Computed values

SnZnP2 (space group #115)
functional: LAK
theoretical smallest direct gap: 1.202 eV
experiment: SnZnP2 (I-42d): band gap 1.62 eV

CsRb5Au2Br4 (space group C2/m)
functional: optB88-vdW
theoretical smallest direct gap: 3.283 eV

ordered Ga0.75Al0.25As0.25Sb0.75 (space group #25)
functional: HSE
theoretical smallest direct gap: 0.976 eV

ZnBaTe2O7 (space group #40), -1% biaxial strain in the (001) plane
functional: DD-r2SCANH
theoretical smallest direct gap: 4.818 eV

Zn2PN3 (space group Cmc21), +1% biaxial strain in the (010) plane
functional: HSE
theoretical smallest direct gap: 4.893 eV

Bi3SbSe2Te4 (space group #160), +0.75% uniaxial strain along [1-100]
functional: HSE06+D3(BJ)
theoretical smallest direct gap: 0.626 eV
E(ε) − E(0): 0.309 meV/atom
applied uniaxial stress (σ > 0 for tension): 0.432 GPa

ZrHf2S6 (space group #8)
functional: SOGGA
theoretical smallest direct gap: 0.930 eV

ScAlN2 (space group R3m), at 6 GPa
functional: HSE
theoretical smallest direct gap: 4.420 eV